Co on one N site 2.1 Å below the TiN(100) surface by BEEF-vdW on rescaled rev-vdW-DF2 geometries (remark: the same calculation in rev-vdW-DF2 missed its lab check on pure metals; a lower state may have been missed; a lower magnetic state may have been missed) -> substitution energy (Co taken from ferromagnetic solid Co, N returned to gaseous NH3 minus 3/2 H2) 4.62 eV
substitutional Zr at a top-layer Ni site of the Ni-terminated δ-Ni2Si(100) surface, crystal axes b, a, c in order of increasing length by BEEF-vdW on rescaled rev-vdW-DF2 geometries (remark: the same calculation in rev-vdW-DF2 missed its lab check on pure metals; the clean slab may be magnetic) -> substitution energy (Zr taken from solid Zr, Ni returned to ferromagnetic solid Ni) -0.07 eV
N-terminated ε-TaN(10-11) with one Ta atom 3.7 Å below the surface replaced by As by RPBE on rescaled rev-vdW-DF2 geometries (remark: the same calculation in rev-vdW-DF2 missed its lab check on pure metals; metastable, as a structure with a displaced host atom lies lower) -> substitution energy (As taken from gaseous AsH3 minus 3/2 H2, Ta returned to solid Ta) 5.18 eV
B_Ni defect 1.4 Å beneath the Al-terminated (100) surface of NiAl, off-site relaxation of B by BEEF-vdW on rescaled rev-vdW-DF2 geometries (remark: the same calculation in rev-vdW-DF2 missed its lab check on pure metals; the clean slab may be magnetic) -> substitution energy (B taken from gaseous BH3 minus 3/2 H2, Ni returned to ferromagnetic solid Ni) 0.30 eV
substitutional W at the Ti site 0.8 Å below the Si/Ti-terminated TiSi(210) surface, setting with a > c > b by r2SCAN+rVV10 on rescaled rev-vdW-DF2 geometries (remark: the same calculation in rev-vdW-DF2 missed its lab check on pure metals) -> substitution energy (W taken from solid W, Ti returned to solid Ti) 1.24 eV, segregation energy (from the like site 5.1 Å deep, negative if this site is favored) -0.21 eV
substitutional H at a site 2.3 Å below the Pt(111) surface, H at the side of the vacancy, vacancy formation included by r2SCAN+rVV10 on rescaled rev-vdW-DF2 geometries (remark: the same calculation in rev-vdW-DF2 missed its lab check on pure metals) -> substitution energy (H taken from gaseous ½ H2, Pt returned to solid Pt) 0.19 eV, segregation energy (from the like site 4.6 Å deep, negative if this site is favored) -0.27 eV
substitutional W on the Si site 0.5 Å below the Si/Ti-terminated C54-TiSi2(131) surface, a < b < c setting by RPBE on rescaled rev-vdW-DF2 geometries (remark: the same calculation in rev-vdW-DF2 missed its lab check on pure metals) -> substitution energy (W taken from solid W, Si returned to solid Si) 1.18 eV, segregation energy (from the like site 4.6 Å deep, negative if this site is favored) -0.78 eV
single In-for-Si substitution 5.1 Å under the mixed Si–Ti termination of Ti5Si3(0001) by RPBE on rescaled rev-vdW-DF2 geometries (remark: the same calculation in rev-vdW-DF2 missed its lab check on pure metals; run without spin, though it may be magnetic) -> substitution energy (In taken from gaseous InH3 minus 3/2 H2, Si returned to solid Si) 0.61 eV
Zr substituted at the Nb position in non-crystalline Ni60Nb40, site-averaged by RPBE on r2SCAN geometries (remark: not checked against measurements; a learned potential made the glass; only 2 sites gave a value) -> substitution energy (against bulk Zr and bulk Nb) -0.42 eV
one rhodium atom replacing aluminum in the outermost plane of the aluminum-terminated (110) face of gamma-TiAl, Miller indices in the 4-atom cell setting by r2SCAN+rVV10 on rescaled rev-vdW-DF2 geometries (remark: the same calculation in rev-vdW-DF2 missed its lab check on pure metals; the slab may have a lower magnetic state) -> substitution energy (Rh taken from solid Rh, Al returned to solid Al) -0.42 eV, segregation energy (from the like site 5.5 Å deep, negative if this site is favored) 0.08 eV
Pd in place of one Si atom 1.4 Å below the Si-terminated MnP-type RhSi(011) surface, axes b < a < c, Pd relaxes off the site by rev-vdW-DF2 (remark: this method missed its lab check on pure metals) -> substitution energy (Pd taken from solid Pd, Si returned to solid Si) 2.53 eV, segregation energy (from the like site 4.2 Å deep, negative if this site is favored) -0.48 eV
Rh_Al in Al3Ti(110) (Al termination, depth 1.1 Å) by r2SCAN+rVV10 on rescaled rev-vdW-DF2 geometries (remark: the same calculation in rev-vdW-DF2 missed its lab check on pure metals) -> substitution energy (Rh taken from solid Rh, Al returned to solid Al) -0.32 eV, segregation energy (from the like site 4.0 Å deep, negative if this site is favored) -0.80 eV
substitutional Zr at the Si site 4.4 Å below the Co/Si-terminated CoSi(100) surface by BEEF-vdW on rescaled rev-vdW-DF2 geometries (remark: the same calculation in rev-vdW-DF2 missed its lab check on pure metals; the clean slab may be magnetic) -> substitution energy (Zr taken from solid Zr, Si returned to solid Si) 1.40 eV
Cu(111) with one top-layer Cu atom replaced by Sc by r2SCAN+rVV10 on rescaled rev-vdW-DF2 geometries (remark: the same calculation in rev-vdW-DF2 missed its lab check on pure metals) -> substitution energy (Sc taken from solid Sc, Cu returned to solid Cu) -0.70 eV, segregation energy (from the like site 4.1 Å deep, negative if this site is favored) -0.70 eV
Ti substituted at the W position in non-crystalline Ni55W45, site-averaged by DFT (r2SCAN) (remark: not checked against measurements; a learned potential made the glass; only 1 site gave a value) -> substitution energy (against bulk Ti and bulk W) -0.79 eV
Zn substituted at the Ni position in non-crystalline Ni50Ta50, site-averaged by PBEsol on r2SCAN geometries (remark: not checked against measurements; a learned potential made the glass; only 2 sites gave a value) -> substitution energy (against bulk Zn and bulk Ni) 0.59 eV
Ge substituted at the Ta position in non-crystalline Ta75Si25, site-averaged by RPBE on r2SCAN geometries (remark: not checked against measurements; a learned potential made the glass) -> substitution energy (against bulk Ge and bulk Ta) 0.45 eV
substitutional Zr at the Co site 0.2 Å below the Al/Co-terminated CoAl(110) surface by rev-vdW-DF2 (remark: this method missed its lab check on pure metals) -> substitution energy (Zr taken from solid Zr, Co returned to ferromagnetic solid Co) 0.54 eV, segregation energy (from the like site 4.1 Å deep, negative if this site is favored) -2.23 eV
Pd in place of one Si atom 4.6 Å below the Si-terminated NiSi2(111) surface by rev-vdW-DF2 (remark: this method missed its lab check on pure metals) -> substitution energy (Pd taken from solid Pd, Si returned to solid Si) -0.59 eV
substitutional Pd at a site 3.7 Å below the Rh(100) surface by BEEF-vdW on rescaled rev-vdW-DF2 geometries (remark: the same calculation in rev-vdW-DF2 missed its lab check on pure metals) -> substitution energy (Pd taken from solid Pd, Rh returned to solid Rh) 0.30 eV
Ge substituted at the Ta position in non-crystalline Ta40W35Si25, site-averaged by DFT (r2SCAN) (remark: not checked against measurements; a learned potential made the glass; only 2 sites gave a value) -> substitution energy (against bulk Ge and bulk Ta) 1.46 eV
Bi on Ru's site in amorphous Ru50Ti50, mean over sites by DFT (r2SCAN) (remark: not checked against measurements; a learned potential made the glass) -> substitution energy (against bulk Bi and bulk Ru) 1.46 eV
Ru(10-11) with one top-layer Ru atom replaced by Zn by rev-vdW-DF2 (remark: this method missed its lab check on pure metals) -> substitution energy (Zn taken from solid Zn, Ru returned to solid Ru) -0.93 eV, segregation energy (from the like site 4.4 Å deep, negative if this site is favored) -1.43 eV
C in place of one Ti atom in the top plane of the Ti(0001) surface, C relaxes off the site by r2SCAN+rVV10 on rescaled rev-vdW-DF2 geometries (remark: the same calculation in rev-vdW-DF2 missed its lab check on pure metals; magnetic, but relaxed without spin) -> substitution energy (C taken from gaseous CH4 minus 2 H2, Ti returned to solid Ti) 0.74 eV